DFT results

- CsNaPo in P4/nmm, (100) surface, 13.4 Å film: PET-MAD-S 1.6 (machine-learned potential) E_surf 0.32 J m-2
- UPd2Ge2 (uranium palladium germanide) in I4/mmm, tetragonal, (100) surface plane, thickness t = 6.1 Å: r2SCAN meta-GGA (remark: not the ground state; doubtful: it includes the strain energy of another functional's geometry) E_surf 1.43 J m-2
- Mg4In5Ga intermetallic in P-1, triclinic, (100) surface plane, thickness t = 10.2 Å: PET-OMat-S (machine-learned potential) E_surf 0.46 J m-2
- N2S2Sr5 in C2/m, monoclinic, (110) surface plane, thickness t = 13.4 Å: optB88-vdW (remark: doubtful: it includes the strain energy of another functional's geometry) E_surf 0.81 J m-2
- CaBSi in P-6m2, (11-20) surface, 8.8 Å film: PET-OMat-S (machine-learned potential) E_surf 1.36 J m-2
- CaPtP in P-6m2, (11-20) surface, 4.0 Å film: r2SCAN meta-GGA E_surf 1.18 J m-2
- ZnAl intermetallic in P4/mmm, tetragonal, (110) surface plane, thickness t = 11.9 Å: rev-vdW-DF2 (remark: doubtful: it includes the strain energy of another functional's geometry) E_surf 0.98 J m-2
- wolframite-type O4ScTa, (110) surface plane, thickness t = 7.3 Å: r2SCAN meta-GGA E_surf 1.52 J m-2
- Co2PdNi intermetallic in P-6m2, hexagonal, (11-20) surface plane, thickness t = 5.1 Å: vdW-DF2 (remark: doubtful: it includes the strain energy of another functional's geometry) E_surf 1.46 J m-2
- Ti2Pt2GaSb in I-42d, (110) surface, 10.7 Å film: rev-vdW-DF2 (remark: doubtful: it includes the strain energy of another functional's geometry) E_surf 1.85 J m-2
- Zr6PdIn intermetallic in I4/mmm, tetragonal, (100) surface plane, thickness t = 11.0 Å: HSE12s (remark: doubtful: it includes the strain energy of another functional's geometry) E_surf 1.63 J m-2
- HfPd4Zn5 intermetallic in P4/mmm, tetragonal, (101) surface plane, thickness t = 12.1 Å: HSE06 hybrid DFT (remark: doubtful: it includes the strain energy of another functional's geometry) E_surf 1.58 J m-2
- Fr4OCl2 in I4/mmm, (100) surface, 11.6 Å film: DFT (PBEsol) E_surf 0.05 J m-2
- BaSrAu4 in Immm, (100) surface, 9.5 Å film: HSE06 hybrid DFT (remark: doubtful: it includes the strain energy of another functional's geometry) E_surf 0.67 J m-2
- ZrNi3Zn2 intermetallic in P-3m1, trigonal, (10-10) surface plane, thickness t = 3.6 Å: AM05 (remark: doubtful: it includes the strain energy of another functional's geometry) E_surf 2.38 J m-2
- La2Mn2CGe2 in C2/m, (010) surface, 4.1 Å film: MACE-MPA-0 (machine-learned potential) E_surf 1.29 J m-2